Computed values

At the HSE06 level, N-site Se in alpha-Si3N4 (Wyckoff 6c, CN = 3 (Si), d_avg = 1.73 Å) (remark: the host's gap may be too narrow; this method missed its lab check) shows a transition level above valence band (+1/-1) of 4.14 eV, a transition level below conduction band (+1/-1) of 1.99 eV, a transition level above valence band (-1/-3) of 4.95 eV and a transition level below conduction band (-1/-3) of 1.18 eV.

At the r2SCAN level, an In vacancy defect in bixbyite In2O3 (In site type: 6 × O at mean 2.18 Å, spin polarization 1 μB at q = -2 and 0 μB at q = -3, metastable minimum used for q = -2) (remark: one charge is never the lowest (negative U); this method missed its lab check) shows a transition level above valence band (-2/-3) of 1.12 eV and a transition level below conduction band (-2/-3) of 0.55 eV.

According to r2SCAN, Sn on Ga's site next to a vacancy of N in wurtzite GaN in P63mc (net spin 0 μB at charge +2 and 1 μB at charge +1) (remark: this method missed its lab check) has a transition level above valence band (+2/+1) of 1.85 eV and a transition level below conduction band (+2/+1) of 0.52 eV.

At the r2SCAN+rVV10 with HSE06 band edges + a hydrogenic model with r2SCAN's band mass level, substitutional Sb in trigonal Te in #152 (remark: an unsure finite-size correction; spin-orbit coupling matters here, and is left out; this method missed its lab check) shows a transition level above valence band (0/-1) of 0.00 eV and a transition level below conduction band (0/-1) of 0.61 eV.

At the G0W0 from r2SCAN + r2SCAN relaxation energies level, Zr-site W in polar orthorhombic ZrO2 (remark: spin-orbit coupling matters here, and is left out; less sure for a partly filled d or f shell; the host's gap may be too narrow; not converged with the cell's size; not checked against measurements) shows a transition level above valence band (+2/+1) of 3.09 eV.

According to HSE06 on r2SCAN geometries, an extra Co atom in hydrogenated amorphous silicon carbonitride (SiCN:H) with 39% H (mean over cells' lowest sites) (remark: not checked against measurements; the glass is a bond-switching model; this method may prefer other sites; charge or spin leaves the guest in some cells; an electronic state is unsure; inside a band) has a transition level above valence band (+3/+2) of -1.00 eV.

At the HSE06 level, Au on Ga's site in InGaZnO4 in P2/m (with its cations ordered, net spin 0 μB at charge 0 and 1 μB at charge -1) shows a transition level above valence band (0/-1) of 2.52 eV and a transition level below conduction band (0/-1) of 0.50 eV.

At the DD-r2SCAN level, Si-site Ag in 4H-SiC (lowest-energy configuration for each charge state) (remark: the spin is unsure; not checked against measurements) shows a transition level above valence band (0/-1) of 1.66 eV, a pressure coefficient of the transition level's height above the valence band (0/-1) of 3 meV/GPa and a pressure coefficient of the transition level's depth below the conduction band (0/-1) of 0 meV/GPa.

According to dielectric-dependent range-separated hybrid r2SCAN, a vacancy of S beside a vacancy of S in the same plane in free-standing monolayer 2H-MoS2 (remark: such values missed their lab check) has a transition level above valence band (-1/-2) of 2.86 eV, a transition level below conduction band (-1/-2) of -0.10 eV and a transition level relative to the vacuum level (-1/-2) of -3.80 eV.

According to dielectric-dependent range-separated hybrid r2SCAN, S-for-Se substitution in a freestanding monolayer of InSe (remark: the defect holds the carrier little better than the perfect sheet does; such values missed their lab check) has a transition level above valence band (+2/+1) of -0.33 eV, a transition level below conduction band (+2/+1) of 3.51 eV, a transition level relative to the vacuum level (+2/+1) of -7.28 eV, a transition level above valence band (+1/0) of 0.20 eV, a transition level below conduction band (+1/0) of 2.98 eV and a transition level relative to the vacuum level (+1/0) of -6.74 eV.

At the HSE06 level, Gd on B's site in h-BN in P63/mmc (remark: the host's gap may be too narrow; 4f levels left out) shows a transition level above valence band (+1/0) of 0.66 eV, a transition level below conduction band (+1/0) of 4.85 eV, a transition level above valence band (0/-1) of 5.11 eV and a transition level below conduction band (0/-1) of 0.40 eV.

At the r2SCAN+rVV10 level, fluorine adatom on free-standing single-layer 1T-SnSe2 (remark: the same atoms are lower as another defect; such values missed their lab check) shows a transition level above valence band (0/-1) of 0.82 eV, a transition level below conduction band (0/-1) of 0.29 eV and a transition level relative to the vacuum level (0/-1) of -5.52 eV.

According to G0W0 from r2SCAN + r2SCAN relaxation energies, Ge-site N in ordered Ge0.25Si0.75 in #115 (chemically ordered alloy) (remark: not converged with the cell's size; not checked against measurements) has a transition level above valence band (+1/0) of 0.31 eV.

According to rev-vdW-DF2, hafnium adatom on free-standing single-layer 1T-HfSe2 (remark: such values missed their lab check) has a transition level above valence band (0/-1) of 0.56 eV, a transition level below conduction band (0/-1) of 0.01 eV and a transition level relative to the vacuum level (0/-1) of -5.14 eV.

At the r2SCAN level, Al on Si's site next to a vacancy of Si in diamond cubic Si in Fd-3m (net spin 2 μB at charge -1 and 1 μB at charge -2) (remark: the spin is unsure; it has rearranged away from the named sites; this method missed its lab check) shows a transition level above valence band (-1/-2) of 0.69 eV and a transition level below conduction band (-1/-2) of 0.09 eV.

According to G0W0 from r2SCAN + r2SCAN relaxation energies, Co in an interstitial position in B4C in #8 (remark: a lower state may be missing; less sure for a partly filled d or f shell; the host's gap may be too narrow; not converged with the cell's size; not checked against measurements) has a transition level above valence band (0/-1) of 2.53 eV.

At the r2SCAN with HSE06 band edges level, interstitial Cl in ScAl7N8 in Cm (an ordered alloy) (remark: a lower state may be missing; not converged with the cell's size; a charge may not be stable; an unsure finite-size correction; the carriers may be the host's own; the host's gap may be too narrow; the guest may have taken a host atom's site) shows a transition level above valence band (+4/+3) of 0.08 eV and a transition level below conduction band (+4/+3) of 5.27 eV.

At the r2SCAN+rVV10 + spin-orbit coupling level, a V-for-W substitution in 4% biaxially tensile-strained freestanding monolayer 2H-WS2 (remark: such values missed their lab check) shows a transition level above valence band (0/-1) of 0.52 eV, a transition level below conduction band (0/-1) of 0.46 eV and a transition level relative to the vacuum level (0/-1) of -5.15 eV.

According to HSE06, amorphous indium gallium zinc oxide (In:Ga:Zn = 10:1:1 in atomic ratio) with interstitial oxygen (O_a–O_b peroxo species when q = 0, r(O_a–Zn) = 2.10 Å, r(O_a–In) = 2.28 Å, r(O_b–In) = 2.18, 2.19, 2.37 Å) (remark: a learned potential made the glass; not checked against measurements, and a related check on crystals missed; one site in one model; includes a lasting rearrangement of the glass) has a transition level above valence band (0/-2) of 1.65 eV.

At the r2SCAN+rVV10 + spin-orbit coupling level, a vacancy on an outer site of N in free-standing monolayer MoSi2N4 (remark: such values missed their lab check) shows a transition level above valence band (+1/0) of 0.30 eV, a transition level below conduction band (+1/0) of 1.61 eV, a transition level relative to the vacuum level (+1/0) of -5.18 eV, a transition level above valence band (0/-1) of 1.34 eV, a transition level below conduction band (0/-1) of 0.56 eV and a transition level relative to the vacuum level (0/-1) of -4.13 eV.

At the HSE06 level, vanadium (V, which isn't a vacancy) on Hf's site in monoclinic HfO2 in P21/c (net spin 0 μB at charge +1 and 1 μB at charge 0) shows a transition level above valence band (+1/0) of 1.59 eV and a transition level below conduction band (+1/0) of 4.13 eV.

At the r2SCAN with HSE06 band edges level, C in an interstitial position in α-Ga2O3 (remark: a lower state may be missing; a charge may not be stable; the host's gap may be too narrow) shows a transition level above valence band (+2/-1) of 4.03 eV, a transition level below conduction band (+2/-1) of 0.60 eV, a transition level above valence band (-1/-2) of 4.59 eV and a transition level below conduction band (-1/-2) of 0.04 eV.

At the r2SCAN level, Al-site P in corundum (Al2O3) (spin-polarized, total moment 1 μB at charge state -3 and 0 μB at charge state -4) (remark: one charge is never the lowest (negative U); an unsure charge correction; this method missed its lab check) shows a transition level above valence band (-3/-4) of 6.39 eV and a transition level below conduction band (-3/-4) of 0.76 eV.

According to HSE06, As in an interstitial position in cubic Sc2O3 (remark: a lower state may be missing; an unsure finite-size correction; the host's gap may be too narrow; this method missed its lab check) has a transition level above valence band (+5/+3) of 1.54 eV and a transition level below conduction band (+5/+3) of 4.18 eV.

At the dielectric-dependent range-separated hybrid r2SCAN level, titanium adatom on free-standing single-layer 1T-PtSe2 (remark: a charge is only barely stable; such values missed their lab check) shows a transition level above valence band (+2/+1) of 0.04 eV, a transition level below conduction band (+2/+1) of 2.43 eV and a transition level relative to the vacuum level (+2/+1) of -6.40 eV.

At the G0W0 from r2SCAN + r2SCAN relaxation energies level, Al-site W in alpha-AlF3 in #167 (remark: spin-orbit coupling matters here, and is left out; less sure for a partly filled d or f shell; an unsure finite-size correction; the carriers may be the host's own; a charge may not be stable; the host's gap may be too narrow; not converged with the cell's size; not checked against measurements) shows a transition level above valence band (+3/+2) of 3.05 eV.

At the DD-r2SCAN level, C in an interstitial position in AlN (total magnetic moment 2 μB for q = 0 and 1 μB for q = -1, metastable configuration at q = 0) (remark: the spin is unsure) shows a transition level above valence band (0/-1) of 4.16 eV and a transition level below conduction band (0/-1) of 2.48 eV.

According to G0W0 from r2SCAN + r2SCAN relaxation energies, interstitial Ru in α-quartz GeO2 in P3121 (remark: a lower state may be missing; less sure for a partly filled d or f shell; an unsure finite-size correction; the host's gap may be too narrow; not converged with the cell's size; not checked against measurements) has a transition level above valence band (+3/+2) of 2.95 eV and a transition level above valence band (+2/+1) of 4.11 eV.

At the r2SCAN level, N on O's site in amorphous In-Ga oxide (In:Ga = 1:1) (at an O site originally bonded to Ga at 1.83 Å, In at 2.09 Å, In at 2.10 Å) (remark: a learned potential made the glass; not checked against measurements, and a related check on crystals missed; one site in one model; includes a lasting rearrangement of the glass) shows a transition level above valence band (+1/-1) of 0.54 eV.

At the G0W0 from r2SCAN + r2SCAN relaxation energies level, Hf-site Ta in ordered Hf0.5Zr0.5O2 in #4 (chemically ordered alloy) (remark: spin-orbit coupling matters here, and is left out; less sure for a partly filled d or f shell; the host's gap may be too narrow; not converged with the cell's size; not checked against measurements) shows a transition level above valence band (+1/0) of 4.81 eV.

According to r2SCAN, substitutional N in Ge (total magnetic moment 1 μB for q = 0 and 0 μB for q = -1, metastable configuration at q = 0) (remark: this method missed its lab check) has a transition level above valence band (0/-1) of 0.20 eV and a transition level below conduction band (0/-1) of 0.25 eV.

According to r2SCAN+rVV10, F on Se's site in free-standing monolayer MoSSe (Janus 2H) (remark: such values missed their lab check) has a transition level above valence band (+1/0) of 0.80 eV, a transition level below conduction band (+1/0) of 0.86 eV, a transition level relative to the vacuum level (+1/0) of -5.08 eV, a transition level above valence band (0/-1) of 1.84 eV, a transition level below conduction band (0/-1) of -0.17 eV and a transition level relative to the vacuum level (0/-1) of -4.04 eV.